Computed values

ScHfZr6 (P-6m2) was studied in r²SCAN, where its formation energy equals -0.02 eV per atom. Within r2SCAN+D3(BJ), Hf2TiSe6 (R-3) is found to have a formation energy of -1.47 eV per atom. Within PBEsol+D3, SrCu2S2 (I4/mmm) is found to have a formation energy of -1.00 eV per atom. Within HSE06+D3(BJ), Cu2Sb2O2SSe (P4mm) (remark: doubtful: it includes the strain energy of another functional's geometry) is found to have a formation energy of -0.70 eV per atom. In3AlN3Sb (P3m1) was studied in PBEsol, where its formation energy equals -0.23 eV per atom. Hf4MnPd3 (P4/mmm) was studied in r2SCAN+rVV10, where its formation energy equals -0.51 eV per atom. RbBeSb (P6_3/mmc) was studied in PBEsol, where its formation energy equals -0.19 eV per atom. Within r²SCAN, Sr2Au3ZnGa4 (P-4m2) is found to have a formation energy of -0.59 eV per atom.